compound; space group; case; functional; result; measured
CuAu-ordered GaAlN₂; -; -; PBE; "lattice constant a 3.168 Å; lattice constant c 4.462 Å"; -
SnSe₂; -; freestanding sheet; PBEsol; "lattice constant a 3.804 Å; mean distance to the nearest neighbour 2.710 Å; height between the outermost atoms 3.177 Å; mean distance from Se to its 3 nearest neighbours 2.710 Å"; -
Nb8N5; Cmmm; Sb substituting for Nb (4-fold site), 1 in 16; PBE; "lattice constant a 6.274 Å; lattice constant b 8.648 Å; lattice constant c 6.262 Å; mean distance from the doped site to its 4 nearest neighbours 2.457 Å; change in volume per atom 2.460 %"; -
Al₂Ti₄CN; P-3m1, #164; -; PBEsol; "lattice constant a 3.004 Å; lattice constant c 13.55 Å; density 4.256 g/cm³; mean distance to the nearest neighbour 2.263 Å; shortest distance between two atoms 2.069 Å"; Ti2AlC0.5N0.5 (alloy, hexagonal, P63/mmc): density = 4.2 g/cm³ (polycrystal, experimental density)
rocksalt RbF; -; -; r2SCAN; "lattice constant a 5.636 Å; density 3.876 g/cm³; mean distance to the nearest neighbour 2.818 Å; shortest distance between two atoms 2.818 Å"; a = 5.64 Å (cF8), density = 3.844 g/cm³ (NaCl structure, 298 K, X-ray density, X-ray diffraction)
Nb₂CP MAX phase; -; Ta_{Nb}, site fraction 1/16; r2SCAN; "lattice constant a 3.306 Å; lattice constant c 11.52 Å; mean distance from the doped site to its 3 nearest neighbours 2.210 Å; change in volume per atom -0.094 %"; -
GeSi₃; R3m, #160; -; PBE; "lattice constant a 3.919 Å; lattice constant c 19.19 Å; density 3.061 g/cm³; mean distance to the nearest neighbour 2.383 Å; shortest distance between two atoms other than H 2.367 Å"; -
AlGaPSb; I2₁2₁2₁, #24; Ge_{P}, 25% Ge doping; PBE; "lattice constant a 5.844 Å; lattice constant b 5.842 Å; lattice constant c 12.00 Å; mean distance from the doped site to its 4 nearest neighbours 2.485 Å; change in volume per atom 1.672 %"; -